DFT results

Q: What does r2SCAN with HSE06 band edges give for a Ge_Hf center in hafnon (HfSiO₄) (remark: a further charge may be stable)?
A: The highest thermodynamically stable charge state is 1 e and the minimum stable charge q_min is -2 e.

Q: What does DD-RSH-CAM give for a Zr_Ge center in rutile GeO₂ in P4₂/mnm?
A: The highest thermodynamically stable charge state is 1 e and the minimum stable charge q_min is 0.00 e.

Task: estimate the DD-RSH-CAM result for a Feᵢ center in zinc-blende GeSi (remark: a lower state may be missing; a charge may not be stable; this method missed its lab check).
Answer: highest thermodynamically stable charge state 2 e

Task: estimate the DD-RSH-CAM result for interstitial Al in 2H-WSe2 in P63/mmc (remark: a lower state may be missing; a further charge may be stable; a charge may not be stable; this method missed its lab check).
Answer: highest thermodynamically stable charge state 3 e